{"formula": "Cu3AgF7", "sg": "P-1, no. 2", "xc": "r²SCAN", "electron DOS mass m_de [m_e]": 6.5, "effective density of states for electrons at T = 300 K [cm⁻³]": 4.1e+20, "splitting between the lowest CB and the next like-spin CB [eV]": 0.02, "hole mass [m_e]": 13, "density-of-states mass m_d* for holes [m_e]": 14, "N_V (300 K) [cm⁻³]": 1.3e+21}
{"formula": "Ge2VF8", "sg": "P-1", "xc": "r2SCAN+U+rVV10", "electron DOS mass m_de [m_e]": 21, "effective density of states for electrons at T = 300 K [cm⁻³]": 2.4e+21, "splitting between the lowest CB and the next like-spin CB [eV]": 0.02, "hole mass [m_e]": 1.6, "density-of-states mass m_d* for holes [m_e]": 2.1, "N_V (300 K) [cm⁻³]": 7.4e+19}
{"formula": "Na3P11", "sg": "Pbcn, no. 60", "xc": "r²SCAN", "electron DOS mass m_de [m_e]": 2.1, "effective density of states for electrons at T = 300 K [cm⁻³]": 7.8e+19, "spacing of the two lowest CBs [eV]": 0.00, "hole mass [m_e]": 4.6, "density-of-states mass m_d* for holes [m_e]": 5.1, "N_V (300 K) [cm⁻³]": 2.9e+20}
{"formula": "Ac5NaS8", "sg": "I-4, no. 82", "xc": "r2SCAN+rVV10", "electron DOS mass m_de [m_e]": 0.68, "effective density of states for electrons at T = 300 K [cm⁻³]": 1.4e+19, "spacing of the two lowest CBs [eV]": 0.20, "hole mass [m_e]": 1.5, "density-of-states mass m_d* for holes [m_e]": 2.8, "N_V (300 K) [cm⁻³]": 1.2e+20}